Within HSE06, SrSnZr2O6 (R3) is found to have an average volume per atom of 16.0 Å3/atom.
Within PET-OMat-S+D3(BJ) (machine-learned potential), Mg2Ga2S5 (P-3m1) is found to have an average volume per atom of 19.9 Å3/atom.